Calculated properties

Q: What does vdW-DF2 give for VOCl3 adsorbed on bare Cu(111) (coverage 1.14 per nm², intact)?
A: The shortest bond from adsorbate O to surface Cu is 2.07 Å.